{"compound": "Ti₂VC₃", "space_group": "No. 194", "method": "DFT (PBEsol)", "bulk modulus [GPa]": 287}
{"compound": "BaTaO₃", "space_group": "No. 221", "method": "DFT (r2SCAN)", "contrast of the reflectance between polarisations at 633 nm [points]": 0, "mean ε2 of the transitions between bands from 800 to 2500 nm": 0.2, "mean absorption of a small sphere in water from 700 to 1350 nm [μm² per μm³]": 48.2, "mean absorption of a small sphere in water from 400 to 700 nm [μm² per μm³]": 18.3}
{"compound": "BaAg₈(131) slab", "space_group": "No. 65", "method": "DFT (r2SCAN)", "surface energy [J/m²]": 0.73}
{"compound": "Li₂CuBN₂", "space_group": "No. 136", "method": "hybrid DFT (HSE06)", "computed band gap [eV]": 3.33}
{"compound": "Na₂NbSe₃(110) slab", "space_group": "No. 12", "method": "r2SCAN+rVV10", "surface energy [J/m²]": 0.44}
{"compound": "Zr2CuSb3", "space_group": "P-4m2", "system": "(001) surface", "method": "DFT (r2SCAN)", "surface energy [J/m²]": 0.68}
{"compound": "NiAs-type VTe", "space_group": "P63/mmc", "method": "DFT (r2SCAN)", "largest atomic moment [μB]": 2.55, "magnetisation [T]": 0.00, "lead of parallel spins over the best other order [meV per magnetic atom]": -149}
{"compound": "pyrite-type nickel diselenide", "method": "DFT (r2SCAN)", "free path beyond which half of the heat is carried at 300 K by the Boltzmann equation in r2SCAN [nm]": 21.9, "share of the heat-carrying phonons' scattering that is by four-phonon collisions at 300 K by the Boltzmann equation in r2SCAN [%]": 11.3, "rise in the lattice thermal conductivity in r2SCAN at 300 K with one isotope of each element [%]": 8.9}
{"compound": "CaSnTe₂(001) slab", "space_group": "No. 129", "method": "r2SCAN+rVV10", "ionization energy [eV]": 4.34}
{"compound": "BeGeP₂", "space_group": "No. 122", "system": "temperature: 450", "method": "DFT (r2SCAN)", "lattice thermal conductivity along c at 450 K by the Boltzmann equation in r2SCAN [W/(m K)]": 43.85}
{"compound": "Ni5CoS4", "space_group": "C2", "system": "(100) surface, no spin", "method": "DFT (PBEsol)", "surface energy [J/m²]": 0.88}
{"compound": "TlGaGeSiO₆", "space_group": "No. 88", "method": "DFT (r2SCAN)", "shear modulus [GPa]": 21, "Young's modulus [GPa]": 55}
{"compound": "nitryl hexafluoroantimonate", "space_group": "No. 65", "method": "HSE06 with spin-orbit coupling", "spin splitting at the conduction edge in HSE06 [meV]": 0.000, "band gap with spin-orbit coupling in HSE06 [eV]": 5.76, "spin splitting at the valence edge in HSE06 [meV]": 0.000, "linear coefficient of the valence edge's spin splitting in HSE06 [eV Å]": 0.00, "linear coefficient of the conduction edge's spin splitting in HSE06 [eV Å]": 0.00, "excess of the least direct gap over the band gap with spin-orbit coupling in HSE06 [eV]": 0.06}
{"compound": "CuZn₂Sb₂O₈", "space_group": "No. 12", "method": "DFT (r2SCAN)", "largest atomic moment [μB]": 0.68, "magnetisation [T]": 0.00, "lead of parallel spins over the best other order [meV per magnetic atom]": -3}
{"compound": "CoPdH₂", "space_group": "No. 12", "method": "DFT (r2SCAN)", "magnetic moment [μB per atom]": 0.00}
{"compound": "PbSc2O2", "space_group": "I4/mmm", "system": "(103) surface", "method": "DFT (r2SCAN)", "work function [eV]": 3.66}